Computed values

* triclinic RbCdYBr3Cl3 [P1, triclinic]: DFT-HSE06 average nearest-neighbor distance around Cl (CN = 2) 2.661 Å
* tetragonal K2TeI4 [I4/mmm, tetragonal]: DFT-PBEsol E_form -1.05 eV per atom